First-principles data

Compound  Symmetry  System  Theory  Remark  Result
ordered Hf0.5Zr0.5O2  Pmmn  (010) surface, d_slab = 7.2 Å  LDA  doubtful: it includes the strain energy of another functional's geometry  surface energy 1.32 J/m²
MnFe2Co  P3m1  (11-20) surface, 3.7 Å film  PBEsol  doubtful: the cells may differ in a second way, such as a distortion that only some of them made, so their differences needn't come from the stated change  density of states within about 0.2 eV of the Fermi level 2.309 states/eV per atom
ordered InSe0.75S0.25  R3m  -  MACE-MPA-0+D3(BJ) (machine-learned potential)  -  volume 29.4 Å³ per atom
As4Sc3Th  Pm-3m  -  PBEsol  -  volume 22.2 Å³ per atom